Relaxed structures from a DFT study of interstitial H in amorphous In-Sb oxide (In:Sb = 5:1)

They can include metastable forms and reference structures, such as a clean host or a free molecule. Learned potentials proposed many of the starting structures, and made any amorphous part.

A periodic cell (HIn50O100Sb10, charge +1), relaxed in r2SCAN:
161
Lattice="12.938 0 0 0 12.938 0 0 0 12.938" pbc="T T T"
O 2.983 7.452 0.046
In 7.867 0.23 0.09
In 4.608 12.068 0.139
O 10.322 12.936 0.145
O 0.639 0.498 0.199
Sb 10.88 4.466 0.369
O 10.217 9.208 0.39
O 8.379 11.159 0.516
In 11.761 1.462 0.649
In 3.249 5.044 0.584
O 7.318 8.804 0.845
O 1.829 10.847 0.843
O 5.575 2.855 1.125
In 3.035 9.244 1.08
O 3.423 0.529 1.212
O 2.594 3.116 1.224
In 0.098 6.8 1.171
In 10.73 11.172 1.202
O 12.344 3.469 1.267
In 5.731 7.451 1.269
O 7.507 6.07 1.386
O 11.156 6.092 1.393
In 7.578 3.187 1.675
O 9.536 4.018 1.792
O 5.973 11.894 1.828
O 4.702 5.735 1.882
O 8.079 1.102 2.029
O 1.551 5.557 1.978
In 1.623 12.617 1.968
O 1.252 8.285 2.184
In 7.431 10.341 2.329
O 4.536 8.778 2.366
In 4.169 2.183 2.466
O 12.383 11.579 2.506
O 10.891 1.266 2.617
In 0.969 3.551 2.674
O 9.44 11.532 2.959
O 1.009 1.409 3.097
In 8.452 6.846 3.113
O 8.791 8.858 3.299
In 0.492 9.864 3.301
O 6.765 4.116 3.408
Sb 9.231 0.61 3.527
O 1.932 11.317 3.625
In 10.294 3.954 3.731
Sb 5.264 5.397 3.741
In 2.002 6.827 3.683
O 6.401 7.043 3.674
O 3.926 3.927 3.819
In 12.358 0.345 3.916
In 5.761 12.264 3.976
O 4.856 1.184 4.097
O 6.374 10.241 4.116
O 12.255 3.539 4.189
O 8.953 2.448 4.316
O 11.723 9.179 4.286
O 3.937 6.773 4.368
O 1.539 4.925 4.533
O 9.177 5.544 4.536
O 12.191 6.315 4.515
In 5.019 8.713 4.482
In 9.843 10.073 4.553
O 7.774 12.85 4.59
O 10.555 0.165 4.908
O 1.215 8.365 4.891
In 7.228 3.362 5.327
O 5.686 4.955 5.636
O 3.591 10.033 5.588
In 2.124 11.609 5.646
Sb 12.807 4.783 5.652
Sb 12.423 7.907 5.687
In 3.129 4.233 5.791
O 2.631 0.62 5.931
O 0.099 12.554 5.859
O 5.545 12.261 6.104
O 10.538 7.7 6.323
In 4.595 1.145 6.379
O 11.069 4.392 6.489
O 10.06 10.696 6.468
O 1.037 3.55 6.595
In 7.468 0.099 6.678
O 6.53 2.01 6.709
In 9.44 5.881 6.687
O 5.174 8.362 6.711
In 1.004 1.483 6.791
O 8.492 3.897 6.931
O 3.383 5.914 6.946
O 0.288 6.358 6.859
In 11.049 12.519 6.865
O 3.771 2.885 7.137
O 12.611 9.299 7.061
In 5.386 6.338 7.276
O 9.32 0.797 7.387
In 10.162 2.687 7.489
Sb 3.809 9.565 7.467
O 11.959 1.493 7.611
O 7.447 6.147 7.654
O 2.405 11.058 7.698
In 10.596 9.135 7.918
O 2.35 8.436 8.057
In 1.957 6.337 8.279
O 8.608 9.142 8.469
O 7.056 12.159 8.531
In 7.291 4.072 8.739
O 4.422 0.736 8.82
O 1.69 1.393 8.825
O 9.892 6.471 8.795
H 9.842 12.724 8.763
In 0.817 9.764 8.867
O 10.297 11.857 8.927
O 5.153 4.841 9.003
O 4.499 10.271 9.119
In 3.484 2.794 9.164
In 7.995 7.375 9.315
In 2.77 12.48 9.34
O 9.395 3.483 9.384
O 12.299 3.982 9.409
O 2.146 4.436 9.383
O 5.817 7.592 9.442
In 8.29 10.902 9.477
In 12.755 1.832 9.645
O 11.861 9.104 9.601
O 0.8 11.69 9.797
In 6.234 0.481 9.9
O 6.74 2.512 10.034
O 0.723 6.578 9.993
In 10.612 5.101 10.104
O 3.453 6.961 10.291
O 11.042 1.149 10.392
O 7.201 5.518 10.519
Sb 5.22 6.047 10.586
Sb 0.721 4.572 10.704
In 5.15 9.191 10.819
O 1.809 9.299 10.82
O 8.48 0.126 10.929
In 9.167 2.16 10.987
O 9.664 10.352 11.03
O 7.037 10.112 11.071
In 10.703 12.215 11.091
O 3.806 2.402 11.185
O 0.849 2.734 11.345
Sb 1.861 7.451 11.401
O 8.751 7.859 11.368
O 2.916 12.571 11.496
In 11.484 9.04 11.599
O 12.073 5.174 11.772
In 1.197 11.33 11.853
O 5.921 0.366 12.006
In 5.711 2.744 11.977
O 4.825 4.792 12.005
O 9.561 5.091 11.986
O 5.8 7.33 12.047
O 1.757 5.476 12.089
O 12.087 10.978 12.219
O 10.655 2.774 12.393
In 7.924 6.237 12.368
O 0.157 7.885 12.378
Sb 8.439 9.538 12.357
In 2.357 1.622 12.46
O 4.376 10.077 12.526
O 7.791 2.476 12.588

A periodic cell (HIn50O100Sb10, charge +1), relaxed in HSE06:
161
Lattice="12.938 0 0 0 12.938 0 0 0 12.938" pbc="T T T"
O 2.938 7.454 0.044
In 7.832 0.235 0.089
In 4.611 12.078 0.13
O 10.356 12.931 0.149
O 0.65 0.51 0.226
Sb 10.902 4.468 0.385
O 10.217 9.239 0.366
O 8.39 11.183 0.505
In 3.255 5.049 0.584
In 11.768 1.456 0.657
O 7.31 8.856 0.831
O 1.851 10.856 0.842
O 5.59 2.839 1.119
In 0.138 6.803 1.141
In 3.041 9.243 1.055
O 3.422 0.529 1.194
O 2.601 3.124 1.237
In 10.723 11.181 1.196
O 12.348 3.451 1.268
In 5.754 7.456 1.29
O 11.218 6.074 1.397
O 7.545 6.15 1.403
In 7.59 3.172 1.674
O 9.542 4.035 1.794
O 5.994 11.915 1.804
O 4.72 5.722 1.88
O 8.105 1.11 2.015
O 1.557 5.55 1.975
In 1.643 12.617 1.971
O 1.25 8.282 2.182
O 4.516 8.758 2.35
In 7.442 10.359 2.324
In 4.172 2.193 2.442
O 12.354 11.519 2.511
O 10.897 1.221 2.615
In 0.956 3.537 2.668
O 9.428 11.532 2.953
O 0.983 1.388 3.098
In 8.428 6.874 3.172
O 8.781 8.874 3.336
In 0.48 9.832 3.31
O 6.767 4.123 3.393
Sb 9.236 0.615 3.521
In 10.279 3.984 3.732
Sb 5.264 5.397 3.741
In 1.999 6.806 3.675
O 6.38 7.051 3.671
O 1.862 11.327 3.653
In 12.356 0.283 3.9
O 3.958 3.916 3.856
O 4.743 1.112 4.047
In 5.771 12.268 3.957
O 6.329 10.243 4.069
O 12.231 3.564 4.172
O 8.969 2.456 4.301
O 3.93 6.765 4.344
O 11.726 9.155 4.316
O 1.524 4.908 4.522
O 12.163 6.298 4.545
In 4.997 8.712 4.47
In 9.876 10.1 4.536
O 9.154 5.546 4.566
O 7.773 12.866 4.568
O 10.549 0.13 4.885
O 1.198 8.319 4.878
In 7.269 3.422 5.325
Sb 12.795 4.767 5.645
O 5.743 4.999 5.616
O 3.588 10.019 5.598
Sb 12.426 7.877 5.701
In 2.124 11.6 5.659
In 3.098 4.213 5.795
O 0.079 12.566 5.865
O 2.613 0.593 5.987
O 5.552 12.294 6.078
In 4.579 1.167 6.296
O 10.565 7.667 6.373
O 11.068 4.381 6.5
O 10.106 10.689 6.455
O 6.506 2.019 6.591
O 1.017 3.511 6.551
In 7.446 0.139 6.658
In 9.449 5.876 6.728
O 5.144 8.335 6.709
In 0.968 1.459 6.792
O 0.31 6.322 6.845
O 3.396 5.878 6.942
In 11.021 12.54 6.856
O 8.481 3.906 6.982
O 3.772 2.878 7.138
O 12.633 9.253 7.069
O 9.307 0.821 7.344
In 5.399 6.324 7.268
In 10.15 2.696 7.513
Sb 3.794 9.535 7.466
O 11.933 1.497 7.628
O 7.461 6.176 7.675
O 2.401 11.02 7.692
In 10.613 9.148 7.906
O 2.354 8.406 8.062
In 1.972 6.307 8.267
O 8.638 9.152 8.479
O 7.092 12.22 8.542
O 4.392 0.714 8.842
O 1.657 1.367 8.819
In 7.309 4.125 8.804
O 9.875 6.431 8.838
H 9.81 12.756 8.754
In 0.822 9.733 8.874
O 10.266 11.899 8.92
O 5.205 4.922 9.008
O 4.503 10.239 9.094
In 3.438 2.728 9.158
In 8.008 7.397 9.327
In 2.754 12.455 9.328
O 9.399 3.469 9.424
O 12.308 3.98 9.422
O 2.145 4.407 9.37
O 5.851 7.63 9.5
In 8.286 10.911 9.459
In 12.747 1.846 9.645
O 11.856 9.103 9.596
O 0.828 11.644 9.794
In 6.207 0.508 9.891
O 6.686 2.536 10.018
O 0.752 6.548 9.983
In 10.626 5.084 10.133
O 3.465 6.948 10.304
O 11.072 1.151 10.435
O 7.21 5.539 10.569
Sb 5.239 6.08 10.61
Sb 0.739 4.561 10.702
In 5.174 9.218 10.822
O 1.804 9.272 10.816
O 8.499 0.157 10.967
In 9.195 2.155 11.028
O 9.657 10.37 11.018
O 7.048 10.145 11.067
In 10.683 12.224 11.098
O 3.799 2.405 11.186
O 0.868 2.729 11.328
Sb 1.865 7.435 11.383
O 8.729 7.891 11.377
O 2.896 12.575 11.485
In 11.497 9.065 11.592
O 12.095 5.131 11.774
In 1.205 11.327 11.853
O 5.916 0.364 11.989
In 5.701 2.767 11.968
O 4.816 4.802 11.993
O 9.598 5.128 12.017
O 1.771 5.466 12.076
O 5.787 7.338 12.081
O 12.098 10.988 12.191
O 0.146 7.857 12.339
O 10.647 2.78 12.431
In 7.959 6.268 12.391
Sb 8.44 9.57 12.351
In 2.359 1.612 12.455
O 4.367 10.101 12.505
O 7.776 2.49 12.582

A periodic cell (HIn50O100Sb10, charge +1), relaxed in r2SCAN:
161
Lattice="12.938 0 0 0 12.938 0 0 0 12.938" pbc="T T T"
In 7.526 0.136 0.137
O 3.012 7.362 0.055
In 4.452 11.996 0.14
O 0.696 0.451 0.25
Sb 10.858 4.389 0.343
O 10.213 9.167 0.434
O 8.511 11.236 0.524
In 11.79 1.405 0.575
In 3.27 5.035 0.593
O 7.31 8.902 0.789
O 2.19 10.948 0.885
O 5.533 2.887 1.118
In 3.055 9.138 1.107
In 10.792 11.205 1.099
O 3.414 0.559 1.221
O 2.554 3.123 1.219
O 12.34 3.4 1.206
In 0.075 6.76 1.231
In 5.783 7.483 1.271
O 11.147 5.999 1.412
O 7.546 6.148 1.382
In 7.549 3.143 1.671
O 6.061 11.983 1.679
O 9.531 3.921 1.758
O 4.727 5.762 1.871
O 8.096 1.082 2
O 1.546 5.546 2.016
In 1.645 12.627 2.042
O 1.25 8.292 2.194
In 7.48 10.388 2.296
O 4.575 8.778 2.382
O 10.89 1.132 2.51
In 4.135 2.204 2.457
O 12.424 11.55 2.486
In 0.931 3.536 2.667
O 9.497 11.554 2.946
In 8.435 6.883 3.132
O 1 1.414 3.17
O 8.751 8.887 3.286
O 6.759 4.13 3.395
In 0.472 9.843 3.355
Sb 9.238 0.614 3.511
In 10.253 4.018 3.721
Sb 5.253 5.413 3.733
In 1.972 6.822 3.734
O 6.395 7.056 3.716
O 1.905 11.302 3.688
O 3.899 3.951 3.795
In 12.328 0.301 3.907
In 5.77 12.31 3.941
O 6.313 10.292 4.02
O 4.818 1.189 4.08
O 12.217 3.585 4.149
O 8.935 2.477 4.276
O 11.698 9.165 4.319
O 3.925 6.794 4.364
O 9.168 5.594 4.545
In 5.009 8.739 4.503
In 9.831 10.084 4.517
O 1.511 4.928 4.565
O 12.151 6.339 4.558
O 7.775 12.856 4.569
O 10.548 0.315 4.946
O 1.176 8.358 4.933
In 7.187 3.343 5.319
O 5.647 4.93 5.624
Sb 12.769 4.786 5.66
O 3.533 10.044 5.67
In 2.029 11.559 5.724
In 3.12 4.219 5.781
Sb 12.377 7.92 5.759
O 0.044 12.54 5.875
O 2.614 0.548 6
O 5.539 12.238 6.064
In 4.579 1.102 6.395
O 10.521 7.765 6.433
O 9.915 10.766 6.387
O 11.008 4.398 6.458
O 0.988 3.525 6.589
In 7.464 0.034 6.676
In 0.952 1.46 6.735
O 6.522 1.957 6.668
In 9.409 5.938 6.706
O 5.14 8.366 6.719
O 8.411 3.948 6.948
O 3.365 5.901 6.936
O 0.258 6.345 6.893
In 10.96 12.518 6.924
O 3.75 2.864 7.124
O 12.601 9.371 7.077
In 5.379 6.335 7.246
In 10.063 2.698 7.407
O 9.275 0.796 7.461
Sb 3.773 9.535 7.525
O 11.905 1.545 7.589
O 7.434 6.276 7.602
O 2.278 11.015 7.819
In 10.593 9.381 7.974
O 2.321 8.393 8.092
In 1.949 6.284 8.289
O 7.033 12.104 8.517
O 8.634 9.297 8.596
O 4.366 0.716 8.808
O 1.622 1.335 8.795
In 7.275 4.089 8.789
O 9.807 6.373 8.825
O 10.649 11.532 8.835
In 0.768 9.698 8.925
O 5.176 4.901 8.975
In 3.443 2.747 9.147
O 4.461 10.292 9.143
H 10.519 0.657 9.294
In 8.014 7.48 9.273
In 2.698 12.474 9.337
O 9.337 3.354 9.413
O 12.242 4.004 9.392
O 2.068 4.358 9.358
In 12.708 1.925 9.55
O 5.822 7.651 9.472
In 8.518 11.185 9.553
O 11.881 8.94 9.662
In 6.197 0.45 9.878
O 6.586 2.527 10.018
O 0.725 6.535 10.011
O 0.556 11.657 9.968
O 10.921 0.97 10.131
In 10.508 5.01 10.122
O 3.434 6.864 10.271
O 7.222 5.554 10.497
Sb 5.246 6.072 10.584
Sb 0.673 4.554 10.711
O 1.848 9.236 10.844
In 5.291 9.264 10.81
In 11.399 11.866 10.838
O 8.222 0.112 10.912
In 9.064 2.029 11.042
O 7.135 10.226 11.083
O 9.812 10.412 11.091
O 3.687 2.438 11.189
O 0.724 2.678 11.319
Sb 1.888 7.372 11.411
O 8.822 7.901 11.36
O 2.872 12.516 11.442
In 11.455 8.824 11.653
O 12.017 5.151 11.762
In 1.342 11.135 11.928
O 5.695 0.368 11.975
In 5.621 2.729 11.961
O 4.831 4.797 11.984
O 9.496 5.021 12.018
O 1.75 5.395 12.095
O 5.85 7.327 12.056
O 10.671 2.705 12.268
In 7.944 6.303 12.349
Sb 8.513 9.607 12.341
O 0.203 7.771 12.41
O 12.316 10.634 12.375
In 2.306 1.605 12.466
O 4.386 9.998 12.503
O 7.696 2.381 12.601
O 10.709 12.791 12.684

A periodic cell (HIn50O100Sb10, charge +1), relaxed in HSE06:
161
Lattice="12.938 0 0 0 12.938 0 0 0 12.938" pbc="T T T"
In 7.505 0.14 0.139
O 2.977 7.368 0.058
In 4.458 12.009 0.125
O 0.701 0.48 0.284
Sb 10.877 4.392 0.355
O 10.213 9.194 0.413
O 8.516 11.256 0.513
In 11.789 1.399 0.587
In 3.275 5.037 0.592
O 7.307 8.942 0.779
O 2.163 10.926 0.897
O 5.545 2.864 1.114
In 3.065 9.138 1.095
In 10.784 11.214 1.084
O 3.408 0.55 1.203
O 2.564 3.128 1.234
O 12.335 3.385 1.213
In 0.118 6.753 1.2
In 5.809 7.478 1.294
O 11.207 5.984 1.408
O 7.587 6.213 1.396
In 7.558 3.131 1.668
O 6.071 11.992 1.658
O 9.535 3.938 1.755
O 4.743 5.742 1.869
O 8.108 1.089 1.991
O 1.551 5.531 2.018
In 1.657 12.624 2.041
O 1.251 8.279 2.195
In 7.489 10.4 2.292
In 4.137 2.208 2.439
O 4.561 8.749 2.369
O 10.882 1.093 2.5
O 12.381 11.498 2.487
In 0.916 3.52 2.663
O 9.471 11.554 2.939
O 0.969 1.394 3.166
In 8.416 6.901 3.184
O 8.736 8.897 3.321
In 0.456 9.813 3.347
O 6.757 4.13 3.382
Sb 9.234 0.616 3.503
In 10.243 4.031 3.714
Sb 5.251 5.407 3.732
In 1.969 6.802 3.731
O 6.375 7.056 3.707
O 1.826 11.316 3.709
O 3.927 3.935 3.833
In 12.321 0.247 3.888
In 5.773 12.307 3.933
O 4.702 1.107 4.033
O 6.267 10.292 3.975
O 12.199 3.612 4.139
O 8.947 2.482 4.264
O 3.919 6.783 4.342
O 11.701 9.146 4.341
In 4.992 8.733 4.492
In 9.86 10.104 4.495
O 7.768 12.869 4.548
O 1.498 4.921 4.568
O 9.15 5.585 4.564
O 12.123 6.328 4.591
O 10.543 0.281 4.913
O 1.158 8.321 4.92
In 7.23 3.407 5.322
O 5.699 4.972 5.606
Sb 12.755 4.779 5.658
O 3.521 10.046 5.679
In 2.018 11.559 5.735
In 3.095 4.21 5.791
Sb 12.38 7.9 5.771
O 0.025 12.555 5.878
O 5.54 12.273 6.047
O 2.59 0.53 6.052
In 4.555 1.124 6.322
O 9.972 10.756 6.367
O 11.004 4.395 6.473
O 10.55 7.744 6.481
O 6.487 1.978 6.559
O 0.963 3.498 6.555
In 7.434 0.086 6.657
In 0.917 1.445 6.737
In 9.414 5.948 6.736
O 5.104 8.353 6.707
O 3.392 5.872 6.943
O 0.278 6.321 6.883
In 10.93 12.543 6.91
O 8.391 3.968 7.014
O 3.735 2.855 7.128
O 12.62 9.336 7.087
In 5.41 6.336 7.231
O 9.258 0.835 7.385
In 10.054 2.718 7.441
Sb 3.757 9.52 7.52
O 11.882 1.554 7.607
O 7.463 6.376 7.57
O 2.276 10.991 7.823
In 10.609 9.408 7.964
O 2.326 8.374 8.096
In 1.965 6.265 8.274
O 7.069 12.169 8.517
O 8.666 9.323 8.609
O 4.339 0.693 8.837
O 1.592 1.313 8.793
O 10.636 11.577 8.831
In 7.289 4.11 8.86
O 9.781 6.333 8.864
In 0.771 9.675 8.927
O 5.245 4.979 8.97
In 3.4 2.683 9.145
O 4.471 10.258 9.116
H 10.574 0.626 9.319
In 8.032 7.512 9.269
In 2.674 12.457 9.333
O 12.251 4.01 9.403
O 2.073 4.34 9.354
O 9.34 3.334 9.46
O 5.866 7.679 9.531
In 12.704 1.943 9.55
In 8.52 11.207 9.552
O 11.873 8.967 9.666
In 6.184 0.467 9.876
O 6.524 2.54 10.005
O 0.759 6.516 10.001
O 0.568 11.62 9.967
O 10.957 0.961 10.15
In 10.518 4.994 10.149
O 3.46 6.866 10.291
O 7.233 5.558 10.542
Sb 5.272 6.096 10.604
Sb 0.691 4.549 10.708
O 1.847 9.211 10.837
In 5.306 9.287 10.812
In 11.42 11.849 10.829
O 8.216 0.132 10.926
In 9.095 2.004 11.081
O 7.14 10.248 11.084
O 9.808 10.435 11.089
O 3.675 2.428 11.194
O 0.741 2.682 11.302
Sb 1.899 7.359 11.398
O 8.803 7.932 11.365
O 2.848 12.504 11.437
In 11.466 8.839 11.655
O 12.041 5.114 11.764
In 1.361 11.096 11.921
O 5.694 0.368 11.964
In 5.61 2.74 11.956
O 4.818 4.798 11.965
O 9.534 5.061 12.044
O 1.765 5.391 12.083
O 5.851 7.317 12.094
O 10.668 2.709 12.298
Sb 8.514 9.634 12.335
In 7.973 6.331 12.365
O 0.2 7.745 12.375
O 12.333 10.63 12.359
In 2.301 1.597 12.467
O 4.363 10.024 12.478
O 7.687 2.388 12.593
O 10.75 12.783 12.672

A periodic cell (HIn50O100Sb10, charge -1), relaxed in r2SCAN:
161
Lattice="12.938 0 0 0 12.938 0 0 0 12.938" pbc="T T T"
O 3.009 7.435 0.08
O 0.647 0.466 0.228
In 4.611 12.062 0.154
Sb 10.878 4.426 0.391
O 10.187 9.174 0.403
O 8.339 11.162 0.512
In 11.728 1.392 0.592
In 3.263 5.033 0.604
O 7.293 8.839 0.778
O 1.932 10.854 0.948
O 5.64 2.78 1.132
In 3.098 9.218 1.123
In 10.728 11.165 1.102
O 3.406 0.538 1.2
O 2.59 3.112 1.243
O 12.347 3.402 1.243
In 0.107 6.764 1.211
In 5.791 7.43 1.29
O 7.545 6.121 1.38
O 11.157 6.074 1.38
In 7.64 2.973 1.757
O 9.553 3.956 1.819
O 8.037 0.837 1.86
O 4.706 5.737 1.881
O 5.796 11.719 1.901
O 1.56 5.548 2.031
In 1.616 12.653 2.025
O 1.249 8.284 2.208
In 7.394 10.295 2.325
O 4.596 8.754 2.39
In 4.177 2.187 2.459
O 12.359 11.59 2.459
O 10.796 1.221 2.571
In 0.942 3.549 2.685
O 9.428 11.423 2.893
O 0.917 1.409 3.146
In 8.467 6.727 3.161
O 8.756 8.759 3.285
In 0.461 9.889 3.278
Sb 9.122 0.456 3.437
O 6.713 4.153 3.383
Sb 5.227 5.398 3.747
O 6.403 7.009 3.716
O 1.869 11.355 3.685
In 10.225 3.681 3.831
O 3.893 3.918 3.822
In 1.94 6.877 3.76
In 12.247 0.299 3.919
O 8.531 2.347 3.891
In 5.638 12.168 3.99
O 4.741 1.111 4.082
O 12.289 3.717 4.149
O 6.393 10.175 4.164
O 11.712 9.248 4.324
O 3.911 6.795 4.367
O 12.256 6.45 4.543
In 5.022 8.685 4.526
In 9.765 10.003 4.54
O 7.683 12.698 4.519
O 1.562 5.006 4.62
O 9.221 5.441 4.572
O 10.422 0.11 4.869
O 1.213 8.488 4.927
In 7.151 3.358 5.307
H 10.418 2.595 5.399
O 3.526 10.069 5.648
O 5.616 4.941 5.651
Sb 12.798 4.883 5.686
In 1.972 11.577 5.723
In 3.124 4.242 5.827
Sb 12.425 8.011 5.751
O 12.924 12.572 5.867
O 2.556 0.574 6.01
O 5.453 12.204 6.098
In 4.533 1.106 6.371
O 10.554 7.797 6.404
O 9.87 10.735 6.393
In 7.424 0.001 6.621
O 6.486 1.921 6.595
O 1.002 3.574 6.598
O 11.154 4.615 6.696
In 9.454 5.941 6.713
O 5.129 8.381 6.74
In 0.915 1.503 6.768
O 8.397 3.944 6.922
O 0.344 6.464 6.885
O 3.389 5.932 6.973
In 10.887 12.535 6.954
O 12.614 9.443 7.086
O 3.768 2.876 7.153
In 10.114 2.693 7.264
In 5.396 6.353 7.287
O 9.204 0.8 7.369
Sb 3.771 9.586 7.507
O 11.911 1.518 7.631
O 7.456 6.269 7.613
O 2.295 11.056 7.799
In 10.596 9.371 7.966
O 2.331 8.441 8.105
In 1.975 6.333 8.319
O 6.987 12.062 8.468
O 8.628 9.265 8.569
O 4.368 0.708 8.815
O 1.651 1.385 8.819
In 7.324 4.095 8.787
O 9.821 6.413 8.847
O 10.637 11.471 8.805
In 0.773 9.739 8.933
O 5.179 4.905 8.994
O 4.451 10.297 9.148
In 3.508 2.766 9.188
O 9.406 3.402 9.345
In 8.012 7.471 9.291
O 12.318 4.012 9.427
O 2.157 4.414 9.414
In 2.685 12.503 9.357
O 5.827 7.63 9.477
In 8.507 11.163 9.469
In 12.723 1.901 9.603
O 11.891 8.93 9.656
In 6.228 0.462 9.823
O 6.53 2.542 9.95
O 0.606 11.672 9.946
O 0.752 6.566 10.037
In 10.587 5.042 10.104
O 3.456 6.928 10.312
O 11.141 1.005 10.419
O 7.223 5.534 10.521
Sb 5.247 6.06 10.607
O 8.343 0.143 10.695
Sb 0.729 4.57 10.74
In 5.236 9.248 10.814
In 11.297 11.957 10.781
In 9.306 2.019 10.908
O 1.844 9.286 10.855
O 7.099 10.185 11.028
O 9.751 10.437 11.086
O 3.792 2.387 11.224
O 0.836 2.723 11.352
Sb 1.891 7.433 11.437
O 8.797 7.886 11.355
O 2.887 12.539 11.479
In 11.444 8.891 11.637
O 12.076 5.16 11.793
In 1.304 11.198 11.939
O 5.909 0.323 11.972
In 5.745 2.702 11.973
O 4.842 4.776 12.007
O 9.571 5.075 12.006
O 1.77 5.459 12.129
O 5.827 7.326 12.063
O 10.691 2.76 12.337
Sb 8.454 9.581 12.314
O 12.216 10.776 12.309
In 7.966 6.265 12.363
O 0.197 7.847 12.421
In 2.33 1.606 12.468
O 7.856 2.398 12.513
O 4.351 10.078 12.494
In 7.951 0.169 12.81
O 10.401 12.842 12.851

A periodic cell (HIn50O100Sb10, charge -1), relaxed in HSE06:
161
Lattice="12.938 0 0 0 12.938 0 0 0 12.938" pbc="T T T"
O 2.982 7.424 0.073
In 4.586 12.046 0.17
O 0.648 0.484 0.266
Sb 10.896 4.423 0.404
O 10.197 9.197 0.387
O 8.359 11.173 0.517
In 11.725 1.384 0.597
In 3.27 5.026 0.591
O 7.297 8.869 0.769
O 1.984 10.862 0.941
O 5.648 2.768 1.136
In 3.104 9.198 1.104
In 10.723 11.179 1.098
O 3.396 0.535 1.191
O 12.346 3.385 1.245
In 0.146 6.761 1.179
O 2.594 3.118 1.254
In 5.815 7.426 1.301
O 11.217 6.053 1.381
O 7.586 6.175 1.383
In 7.651 2.964 1.757
O 9.568 3.955 1.818
O 8.052 0.841 1.862
O 4.716 5.721 1.868
O 5.819 11.734 1.883
O 1.559 5.533 2.03
In 1.622 12.645 2.03
O 1.249 8.279 2.206
In 7.399 10.3 2.321
In 4.171 2.193 2.441
O 4.589 8.736 2.37
O 12.341 11.538 2.465
O 10.8 1.17 2.556
In 0.921 3.534 2.682
O 9.428 11.434 2.905
O 0.901 1.393 3.15
In 8.436 6.749 3.201
O 8.746 8.769 3.316
In 0.454 9.856 3.296
Sb 9.128 0.469 3.438
O 6.713 4.162 3.37
Sb 5.222 5.393 3.736
O 6.377 7.012 3.694
O 1.808 11.359 3.705
In 10.213 3.718 3.833
In 1.936 6.849 3.75
In 12.245 0.258 3.903
O 8.542 2.362 3.873
O 3.914 3.908 3.853
O 4.651 1.055 4.032
In 5.662 12.178 3.975
O 6.352 10.177 4.128
O 12.268 3.721 4.154
O 3.905 6.786 4.338
O 11.72 9.215 4.346
In 5.004 8.683 4.511
In 9.798 10.013 4.523
O 7.692 12.717 4.516
O 1.548 4.994 4.626
O 9.177 5.437 4.59
O 12.223 6.429 4.582
O 10.426 0.155 4.866
O 1.201 8.437 4.917
In 7.201 3.44 5.312
H 10.335 2.649 5.421
O 5.656 4.976 5.624
Sb 12.784 4.872 5.691
O 3.513 10.08 5.658
In 1.973 11.59 5.733
In 3.112 4.242 5.84
Sb 12.432 7.984 5.771
O 12.913 12.591 5.867
O 2.538 0.572 6.048
O 5.457 12.259 6.074
In 4.516 1.147 6.274
O 9.935 10.745 6.364
O 6.463 1.96 6.491
O 10.591 7.791 6.459
In 7.393 0.061 6.616
O 0.98 3.552 6.577
O 11.139 4.627 6.698
In 9.448 5.977 6.736
O 5.085 8.372 6.717
In 0.878 1.493 6.759
O 0.369 6.435 6.88
In 10.86 12.573 6.945
O 8.345 4.003 7.023
O 3.436 5.905 6.987
O 12.643 9.414 7.091
O 3.754 2.865 7.16
In 5.458 6.364 7.249
O 9.182 0.836 7.343
In 10.082 2.727 7.281
O 7.51 6.535 7.459
Sb 3.753 9.568 7.5
O 11.878 1.542 7.63
O 2.29 11.031 7.802
In 10.621 9.421 7.954
O 2.336 8.419 8.108
In 2.004 6.308 8.304
O 7.014 12.117 8.474
O 8.678 9.315 8.597
O 1.603 1.355 8.81
O 10.635 11.512 8.799
O 4.325 0.675 8.86
In 7.328 4.042 8.892
O 9.775 6.348 8.888
In 0.781 9.706 8.935
O 5.297 4.982 8.96
O 4.466 10.257 9.119
In 3.434 2.678 9.187
In 8.035 7.513 9.255
O 9.399 3.353 9.405
O 12.313 4.017 9.433
O 2.154 4.384 9.402
In 2.643 12.478 9.354
O 5.879 7.655 9.527
In 8.519 11.2 9.481
In 12.695 1.92 9.591
O 11.889 8.952 9.661
In 6.183 0.438 9.845
O 0.617 11.624 9.946
O 6.455 2.512 9.967
O 0.789 6.542 10.022
In 10.576 5.008 10.137
O 3.486 6.903 10.317
O 11.169 0.988 10.446
O 7.246 5.525 10.548
Sb 5.287 6.075 10.609
O 8.319 0.142 10.731
Sb 0.737 4.559 10.73
O 1.855 9.253 10.849
In 5.269 9.269 10.809
In 11.329 11.941 10.774
In 9.334 1.964 10.961
O 7.112 10.216 11.042
O 9.761 10.46 11.093
O 3.763 2.379 11.235
O 0.842 2.717 11.324
Sb 1.909 7.407 11.415
O 8.782 7.917 11.352
O 2.854 12.527 11.471
In 11.462 8.907 11.64
O 12.092 5.123 11.79
In 1.326 11.154 11.934
O 5.875 0.3 11.982
In 5.716 2.696 11.982
O 4.837 4.769 11.97
O 9.598 5.103 12.041
O 1.784 5.443 12.11
O 5.84 7.305 12.088
Sb 8.467 9.603 12.312
O 12.245 10.771 12.302
O 10.686 2.762 12.362
In 7.994 6.297 12.365
O 0.205 7.817 12.383
In 2.313 1.589 12.469
O 7.835 2.375 12.517
O 4.348 10.076 12.473
In 7.885 0.158 12.829
O 10.433 12.834 12.842
